{"formula": "HfMoN3Ti", "sg": "P3m1", "case": "-4.5% biaxial strain in the (11-20) plane, other dimensions held", "xc": "DFT (PBEsol)", "DOS within ~0.2 eV of EF [states/eV per atom]": 0.429, "direction-averaged in-plane stress σip (positive for tension) [GPa]": -40.24}
{"formula": "TaWMo2", "sg": "P2/m", "case": "+2% biaxial strain in the (001) plane, other dimensions held", "xc": "DFT (PBE)", "DOS within ~0.2 eV of EF [states/eV per atom]": 0.432, "avg. Fermi velocity vF [10⁵ m/s]": 6.922, "strain energy [meV/atom]": 22.36, "direction-averaged in-plane stress σip (positive for tension) [GPa]": 10.56}
{"formula": "vanadium dioxide (VO2)", "sg": "P42/mnm", "case": "on the lattice of SnO2", "xc": "DFT (PBEsol)", "DOS within ~0.2 eV of EF [states/eV per atom]": 1.052, "spin polarization P close to the Fermi level [%]": 100, "largest single-site spin moment (m_max) [μ_B]": 1.034}
{"formula": "C3Ge2Pb5", "sg": "P3m1", "case": "at 1.5 GPa", "xc": "DFT (PBEsol)", "DOS within ~0.2 eV of EF [states/eV per atom]": 0.288}
{"formula": "CHfNNb", "sg": "P3m1", "xc": "DFT (PBEsol)", "DOS within ~0.2 eV of EF [states/eV per atom]": 0.176, "avg. Fermi velocity vF [10⁵ m/s]": 4.974}
{"formula": "AgCuPd2", "sg": "Fm-3m", "xc": "DFT (PBE)", "remark": "doubtful", "DOS within ~0.2 eV of EF [states/eV per atom]": 0.460}
{"formula": "nickel monosilicide (NiSi)", "sg": "Pmmn", "case": "-0.75% uniaxial strain along [100]", "xc": "DFT (r2SCAN)", "DOS within ~0.2 eV of EF [states/eV per atom]": 0.253, "avg. Fermi velocity vF [10⁵ m/s]": 6.144, "strain energy [meV/atom]": 0.201, "longitudinal stress in uniaxial tension (+) or compression (−) [GPa]": -0.677}
{"formula": "L11 CuNi", "sg": "R-3m", "case": "at 3 GPa", "xc": "r2SCAN+rVV10", "remark": "doubtful", "DOS within ~0.2 eV of EF [states/eV per atom]": 0.735, "spin polarization P close to the Fermi level [%]": -41.62}
{"formula": "Li8S", "sg": "Immm", "xc": "TPSS", "DOS within ~0.2 eV of EF [states/eV per atom]": 0.340}
{"formula": "β-strontium disilicide", "case": "+2.4% uniaxial strain along [001]", "xc": "DFT (PBE)", "DOS within ~0.2 eV of EF [states/eV per atom]": 0.306, "strain energy [meV/atom]": 4.705, "longitudinal stress in uniaxial tension (+) or compression (−) [GPa]": 2.882}
{"formula": "AsN2Zr2", "sg": "I4/mmm", "case": "at 2 GPa", "xc": "r2SCAN+rVV10", "DOS within ~0.2 eV of EF [states/eV per atom]": 0.264}
{"formula": "Al4Ba", "sg": "I4/mmm", "xc": "PBE+SOC", "DOS within ~0.2 eV of EF [states/eV per atom]": 0.265}
{"formula": "LiMg7", "sg": "P-6m2", "xc": "DFT (PBEsol)", "DOS within ~0.2 eV of EF [states/eV per atom]": 0.388}
{"formula": "MoS6TaW", "sg": "P3m1", "xc": "vdW-DF-cx", "DOS within ~0.2 eV of EF [states/eV per atom]": 0.266}
{"formula": "CoFe3Ni2", "sg": "C2/m", "xc": "DFT (r2SCAN)", "DOS within ~0.2 eV of EF [states/eV per atom]": 0.823, "spin polarization P close to the Fermi level [%]": -67.26, "largest single-site spin moment (m_max) [μ_B]": 2.920}
{"formula": "Ga2SrZn2", "sg": "P4/nmm", "xc": "WC", "DOS within ~0.2 eV of EF [states/eV per atom]": 0.357}
{"formula": "SrPd2As2", "sg": "I4/mmm", "case": "+3% biaxial strain in the (001) plane, other dimensions held", "xc": "DFT (PBE)", "remark": "doubtful: the k-mesh, or the interpolation on it, may be too coarse", "DOS within ~0.2 eV of EF [states/eV per atom]": 0.416}
{"formula": "Sb2RuFeO6", "sg": "R3", "xc": "RPBE", "DOS within ~0.2 eV of EF [states/eV per atom]": 0.642, "spin polarization P close to the Fermi level [%]": 30.35, "largest single-site spin moment (m_max) [μ_B]": 3.646}
{"formula": "Ag3Cu3Sn2", "sg": "P4mm", "case": "-3% biaxial strain in the (001) plane", "xc": "r2SCAN+D3(BJ)-ATM", "DOS within ~0.2 eV of EF [states/eV per atom]": 0.258}
{"formula": "Ni6PtRu", "sg": "Pmm2", "xc": "DFT (r2SCAN)", "DOS within ~0.2 eV of EF [states/eV per atom]": 1.179, "spin polarization P close to the Fermi level [%]": -64.83, "largest single-site spin moment (m_max) [μ_B]": 1.481}
{"formula": "FePdPt", "sg": "Imm2", "xc": "LAK", "DOS within ~0.2 eV of EF [states/eV per atom]": 0.497, "avg. Fermi velocity vF [10⁵ m/s]": 5.289, "spin polarization P close to the Fermi level [%]": -52.67, "largest single-site spin moment (m_max) [μ_B]": 3.426}
{"formula": "BrMoP", "sg": "P-6m2", "case": "at 3 GPa", "xc": "DFT (LDA)", "DOS within ~0.2 eV of EF [states/eV per atom]": 0.783}
{"formula": "Co3NV", "sg": "Pm-3m", "case": "+1% biaxial strain in the (001) plane", "xc": "DFT (PBE)", "DOS within ~0.2 eV of EF [states/eV per atom]": 1.084, "spin polarization P close to the Fermi level [%]": 37.63, "largest single-site spin moment (m_max) [μ_B]": 1.218, "strain energy [meV/atom]": 2.717, "direction-averaged in-plane stress σip (positive for tension) [GPa]": 4.245}
{"formula": "GePd3SnZn3", "sg": "Pm", "case": "+3.6% biaxial strain in the (001) plane, other dimensions held", "xc": "DFT (PBEsol)", "DOS within ~0.2 eV of EF [states/eV per atom]": 0.316, "strain energy [meV/atom]": 30.18, "direction-averaged in-plane stress σip (positive for tension) [GPa]": 8.033}